At the HSE06 hybrid DFT level, ruthenium at an interstitial site in monoclinic HfO$_{2}$ (charge +1, spin 1/2, about Ci symmetry, nucleus: Hf with 7 O at 2.07 to 2.26 Å and 1 Ru at 2.52 Å, 2.52 Å from the atom with the most spin, mean of 2 alike) (remark: hardly checked against measurements for such a metal; the isotropic part lacks core polarization) shows a smallest-magnitude principal value of the ¹⁷⁷Hf hyperfine tensor of -1.22 MHz, an intermediate-magnitude principal value of the ¹⁷⁷Hf hyperfine tensor of -1.79 MHz and a ¹⁷⁷Hf A-tensor eigenvalue of largest magnitude of -2.35 MHz.